Computed values

Compound; Symmetry; Functional; Theoretical band gap [eV]
Ba₂Mg(BO₃)₂; R3̄m; hybrid DFT (HSE06); 6.61
RbUBS₄; P2₁/m; hybrid DFT (HSE06); 2.08